crystal	system	functional	remark	formation energy from the H-passivated site (charge +1) [eV]	formation energy from the H-passivated site (charge 0) [eV]	formation energy from the H-passivated site (charge -1) [eV]
Si_db (back-bonded to three O) near the interface of a nitrided SiO2 film on a Si(110) substrate	6.1 Å into the amorphous SiO2 from interface 1, Fermi level at the VBM of Si, against H2 molecules	HISS	one site in one model; not checked against measurements	1.44	2.02	4.53